Computed values

formula, symmetry, theory, result
Ti3Pd4, "I4/mmm, tetragonal", HSE12s, "near-Fermi-level density of states (DOS, window half-width ≈ 0.2 eV) 0.620 states/eV per atom"
Mo2Sb3, R-3c, DFT (PBEsol), "near-Fermi-level density of states (DOS, window half-width ≈ 0.2 eV) 0.973 states/eV per atom; VRH shear modulus G 20.65 GPa; Young's modulus E in the Hill approximation 58.10 GPa; elastic constant C11 108.0 GPa; elastic constant C12 104.9 GPa; elastic constant C13 118.3 GPa"